Calculated properties

[PBE+D3(BJ)] InS, nanosheet: VBM depth below vacuum = 6.40 eV
[MACE-MPA-0 (machine-learned potential)] Cd2Mn2AsPI2 in P3m1, #156, superlattice with 1/1 periodicity: formation energy = -0.12 eV/atom
[HSE06@PBE] CdInAlS4, sheet (remark: doubtful): electron affinity χ = 3.82 eV
[MACE-MPA-0 (machine-learned potential)] InBAl2Sb2AsP in Pm, #6, superlattice with 2/2 periodicity: atomic volume = 24.2 Å3/atom